First-principles data

| Compound | Case | Theory | Remark | ¹¹⁵In nuclear quadrupole coupling constant [MHz] |
|---|---|---|---|---|
| bixbyite diindium trioxide | (V(In) + W(In)) complex, charge +1, spin 1/2, on the In site with 6 O at a mean 2.18 Å and the In site with 6 O at a mean 2.19 Å, about C1 symmetry, nucleus: In with 6 O at 2.10 to 2.27 Å, 2.22 Å from the atom with the most spin | r2SCAN on HSE06 geometries | this charge is never the stable one; the sign means little, as η is near 1 | 167 |